Calculations on a (010)-oriented surface of PdIrTe3 (space group Cmc21) (10.4 Å film) with BEEF-vdW yield a DOS near EF (about ±0.2 eV) of 0.709 states/eV per atom.
Calculations on a neutral Ca-on-Au antisite (next to 12 Au) in CaAu7 (space group Fm-3m) (32-atom cell, Ca-rich) with MS1 (remark: doubtful: it includes the strain energy of another functional's geometry) yield a defect formation enthalpy ΔHf of -2.72 eV.
Calculations on Mg4CuO5 (space group I4/mmm) with WC (remark: doubtful: the run may have ended in a false, metastable or unconverged electronic or spin state) yield a DOS near EF (about ±0.4 eV) of 0.235 states/eV per atom and a maximum local spin moment of 0.001 μB.
With HSE06, we obtain for substitutional Cd on the Zn site (CdZn) (site 2 of 4) in ordered ZnS0.875Se0.125 (space group P-4m2) (12.5% Cd) a lattice parameter along the a axis of 3.894 Å, a unit-cell parameter c of 22.14 Å and an average distance from the impurity site to the 4 nearest atoms of 2.522 Å.
With HSEsol, we obtain for a (11-20)-oriented surface of InBiSe2 (space group R3m) (8.4 Å film) a calculated band gap of 1.69 eV.
Calculations on Mn2Ru2Rh2SiGe (space group P-4m2) with r2SCAN yield a DOS near EF (about ±0.4 eV) of 0.459 states/eV per atom, a spin polarization near the Fermi level of 88.26 % and a maximum local spin moment of 3.697 μB.
Calculations on a (010)-oriented surface of Hf3PTe3 (space group P21/m) (9.6 Å film) with vdW-DF-cx yield a DOS near EF (about ±0.2 eV) of 0.447 states/eV per atom.
Calculations on a neutral Pd antisite on the Se site (PdSe) in Ba2PdSe (space group R-3m) (28-atom cell, from the pure elements) with PBEsol yield a defect formation enthalpy ΔHf of 3.44 eV.
Calculations on As substituting for Te (site 2 of 2) in BaSrTe2 (space group R3m) (1 in 14) with PBEsol (remark: doubtful: the moment doesn't fit the electron count, so bands are partly filled on this k-mesh) yield a net μ_spin per cell of 0.754 μB and a maximum local spin moment of 0.408 μB.
Calculations on Al substituting for Fe in FePO4 (space group C2221) (1 in 4) with r2SCAN (remark: not the ground state) yield a net μ_spin per cell of 15 μB and a maximum local spin moment of 3.930 μB.
With rVV10, we obtain for a nanosheet of Zr3S2Se3Te (space group Cm) (1 layer) a cleaving energy of 0.37 J m⁻².
Calculations on a (100)-oriented surface of BaAuAgGe2 (space group I-4m2) (6.9 Å film) with r2SCAN+SOC yield a surface energy of 0.81 J m⁻².
With r2SCAN, we obtain for BaSrIrO4 (space group Cmcm) a mass density of 7.755 g/cm3, a nearest-neighbor distance averaged over all atoms of 2.171 Å, a lattice parameter along the a axis of 5.624 Å, a b lattice parameter of 13.02 Å, a unit-cell parameter c of 5.629 Å and an average distance between Ba and its 9 nearest neighbours of 2.769 Å.
Calculations on a neutral Zr antisite on the Cr site (ZrCr) (11-fold site) in ZrCr6P4 (space group P-6m2) (33-atom cell, from the pure elements) with PBEsol (remark: doubtful: the cells may be in different spin or electronic states, so their differences needn't come from the stated change) yield a defect formation enthalpy ΔHf of -0.17 eV.
With HSE06, we obtain for substitutional Co on the Ni site (CoNi) (4-fold site) in Ca2Ni3GaSi4 (space group C222) (1 in 9) a DOS near EF (about ±0.4 eV) of 0.319 states/eV per atom.
Calculations on substitutional Cl on the S site (ClS) (next to 3 Mg and 1 Zn) in MgZn2S3 (space group P63mc) (16.7% Cl) with DSH yield a calculated occupied-unoccupied gap of 0.000 eV.
With r2SCAN, we obtain for the (110) surface of Ti2MoSb (space group P4/mmm) (7.2 Å film) a work function Φ of 4.37 eV.
Calculations on a (001)-oriented surface of IrPTe (space group P213) (12.0 Å film) with SG4 yield an ionisation energy of 4.82 eV.
Calculations on RuPtNi2Al2 (space group P4mm) with r2SCAN yield a V/N of 12.6 Å³ per atom.
Calculations on Zr2Ta3NbN2 (space group P4mm) with HSE06 yield a calculated band gap of 0.00 eV.
Calculations on NpOs2Si2 (space group I4/mmm) with LDA yield a net spin moment of 0.62 μB/atom.
With r2SCAN, we obtain for Sr2ZnNSb (space group P21/m) a calculated largest gap near EF of 0.704 eV and a calculated occupied-unoccupied gap of 0.704 eV.
Calculations on substitutional Bi on the Te site (BiTe) (site 2 of 7) in ordered WS0.25Te1.75 (space group Cm) (1 in 14) with rev-vdW-DF2 (remark: doubtful: it includes the strain energy of another functional's geometry) yield a substitution energy E_sub of 1.44 eV.
With r2SCAN+SOC, we obtain for a neutral Rh vacancy in BaRhCu2 (space group R3m) (32-atom cell, from the pure elements) (remark: doubtful: it includes the strain energy of another functional's geometry) a defect formation enthalpy ΔHf of 0.88 eV.